DFT results

freestanding AlN thin film with (0001) orientation and 6 cation layers derived from the wurtzite structure (P63mc), adsorption of OH⁻ at the positive polar face and H⁺ at the opposite face, each at an areal density of 1 per 33 Å², 2×2 cell
functional: r²SCAN+rVV10
remark: not checked against measurements; it may have no barrier to the lower form; only metastable
average bond length of 3-fold coordinated N at the negative polar surface: 1.79 Å
mean Bader charge on N atoms coordinated to 3 cations on the negatively poled surface: -2.33 e
average bond length of 4-fold coordinated N at the negative polar surface: 1.91 Å
mean Bader charge on N atoms coordinated to 4 cations on the negatively poled surface: -2.38 e
mean length of the bonds from NH to its 3 coordinating metal ions at the negative polar termination: 1.89 Å
average QTAIM charge of NH with 3 cation neighbors at the surface with negative polarization charge: -1.63 e